Calculations on hexagonal SnScN in P-6m2 with r2SCAN yield a formation energy of -0.8 eV/atom.

With PET-OMat-S (machine-learned potential), we obtain for Rh2ZnCoBi8 in I4/mmm a formation energy of 0.0 eV/atom.

Calculations on Bi2SbGaTe6 in R3m with LDA (remark: doubtful: it includes the strain energy of another functional's geometry) yield a formation energy of -0.2 eV/atom.

With LAK, we obtain for Hf2W2N3 in Imm2 (remark: doubtful: it includes the strain energy of another functional's geometry) a formation energy of -0.8 eV/atom.

With PBEsol, we obtain for tetragonal Sn3Nb4 in I4/mmm a formation energy of -0.2 eV/atom.

Calculations on MgCdSe2 in I-42d with PBEsol yield a formation energy of -0.9 eV/atom.

With PBEsol, we obtain for Hf2Mo3 in R-3m a formation energy of -0.1 eV/atom.

Calculations on tetragonal AlLi2H5 in P4/mmm with r2SCAN yield a formation energy of -0.1 eV/atom.

With PBEsol, we obtain for orthorhombic In2AgNi2Pd in Cmmm a formation energy of -0.1 eV/atom.

With HSE06, we obtain for rhombohedral ordered Mg0.5Hg0.25Zn0.25S in R3m a formation energy of -1.0 eV/atom.

With PET-MAD-S 1.6 (machine-learned potential), we obtain for rhombohedral Ga3InBSb5 in R3m a formation energy of 0.0 eV/atom.

With AM05, we obtain for tetragonal Ni3Mg2Ba in P4/mmm (remark: doubtful: it includes the strain energy of another functional's geometry) a formation energy of 0.1 eV/atom.